Formula; Space group; Case; Functional; Result
Fe2MnPt3Ni2; Cmmm; -; PBEsol; "DOS within ~0.2 eV of E_F 0.926 states/eV per atom; spin polarization near the Fermi level -32.52 %; maximum atom-resolved spin moment 3.187 Bohr magnetons"
Zr2Ti2Si3Ge; Pm; +2.25% shear strain between [100] and [001]; PBEsol; "mean nearest-neighbour distance 2.547 angstrom; shortest Ti–X distance (X in the first shell) 2.560 angstrom; longest center-to-vertex distance in the Ti coordination polyhedron 2.841 angstrom"